When the (10-17) surface of CaPb(BO3)2 [R-3] is calculated with DFT-r2SCAN, the surface energy is 0.92 J/m2. We ran DFT-r2SCAN on Ru2SiSr [Pnma] and found that its formation energy is -0.04 eV/atom. We ran PET-MAD, harmonic, on a structure that the potential relaxed and DFT didn't on AgAlO6Ti2 [C2/m] and found that its lowest optical phonon at Γ (negative if imaginary) by a learned potential is 51 cm⁻¹, its highest phonon at Γ without the LO shift by a learned potential is 822 cm⁻¹, its lowest phonon among the waves that double the cell (negative if imaginary) by a learned potential is 41 cm⁻¹, its most imaginary phonon (negative, or 0 if there is none) by a learned potential is 0 cm⁻¹, its top of the phonon spectrum by a learned potential is 873 cm⁻¹ and its mean phonon frequency by a learned potential is 374 cm⁻¹. When Ge2N2O [Pnma] is calculated with DFT-r2SCAN, the shear modulus is 40 GPa and the Young's modulus is 91 GPa. We ran DFT-r2SCAN on HfMn2Nb [I4/mmm] and found that its shear modulus is 69 GPa and its Young's modulus is 172 GPa. We ran DFT-r2SCAN on BCFeLu [Pmc2_1] and found that its formation energy is -0.32 eV/atom. We ran DFT-r2SCAN on Bi2CsNa2Y [Pmc2_1] and found that its density is 4.91 g/cm³, its energy above competing phases is 56 meV/atom and its cohesive energy is 2.61 eV/atom. When CuIn2N5Si2 [Pnma] is calculated with DFT-r2SCAN, the density is 5.59 g/cm³, the energy above competing phases is 68 meV/atom and the cohesive energy is 4.77 eV/atom. When Mg3IrO6 [R-3] is calculated with DFT-r2SCAN, the density is 5.54 g/cm³ and the cohesive energy is 5.00 eV/atom. We ran r2SCAN+U on La2NiInO6 [P-1] and found that its formation energy is -2.65 eV/atom. When AgTiVO5 [Pnma] is calculated with DFT-r2SCAN, the volume is 13.2 Å³/atom. When Cu5Nd4O11 [C2/m] is calculated with r2SCAN+U, the volume is 13.2 Å³/atom. We ran DFT-r2SCAN on B2Ba3 [C2/m] and found that its magnetic moment is 0.05 μB/atom. When HO2Ru [Pmn2_1] is calculated with DFT-r2SCAN, the shear modulus is 85 GPa and the Young's modulus is 223 GPa. When the (100) facet of In3Li3Sn5 [P-42m] is calculated with r2SCAN+rVV10, the work function is 4.50 eV. We ran r2SCAN+U on Ni7O8 [C2/m] and found that its lead of parallel spins over the best other order is -51 meV per magnetic atom. We ran DFT-r2SCAN on Co3O7Pt2 [P3] and found that its volume is 9.8 Å³/atom. When K18VAs5S24 [P-4] is calculated with DFT-HSE06, the calculated band gap is 3.08 eV. We ran r2SCAN+rVV10 on MgSb2SiTe6 [R-3] and found that its density is 5.65 g/cm³, its energy above competing phases is 37 meV/atom, its cohesive energy is 3.00 eV/atom and its states at Fermi level is 0.34 per eV per atom. We ran r2SCAN+rVV10 on AcS2Tl [P4/mmm] and found that its formation energy is -1.57 eV/atom. We ran DFT-r2SCAN on Cu2In2MgS5 [Cm] and found that its volume is 21.5 Å³/atom. We ran DFT-r2SCAN on the (130) facet of In2Lu2NiSn4 [Cmmm] (no spin) and found that its surface energy is 0.88 J/m2. We ran r2SCAN+U on CrV3O8 [C2] and found that its bulk modulus is 136 GPa. When Fe2S4Zn [Pmn2_1] is calculated with a switching path (energies and Berry phases in r2SCAN), the ideal switching field is 35.9 MV/cm. When Al5CoFe4 [P4/m] is calculated with DFT-r2SCAN, the formation energy is -0.27 eV/atom. When Ir2MgYZn2 [Imm2] is calculated with the RPA on the bulk modulus (on r2SCAN's orbitals), the bulk modulus by the RPA is 143 GPa. When Be6NP3 [P-1] is calculated with DFT-r2SCAN, the magnetic moment is 0.00 μB/atom. When AlV3 [Cmcm] is calculated with r2SCAN+rVV10, the formation energy is -0.14 eV/atom. We ran DFT-HSE06 on SiBr [P-3m1] and found that its calculated least direct gap is 1.88 eV. When BCr3O6 [Pnma] is calculated with DFT-r2SCAN (remark: the magnetic order is undecided), the magnetic moment is 0.00 μB/atom. We ran DFT-r2SCAN on Co2MnSn3 [Cmmm] and found that its density is 8.19 g/cm³, its energy above competing phases is 83 meV/atom, its cohesive energy is 3.75 eV/atom and its states at Fermi level is 0.32 per eV per atom. When Bi2Co2O5 [Pca2_1] is calculated with r2SCAN+U+rVV10, the magnetic moment is 0.00 μB/atom.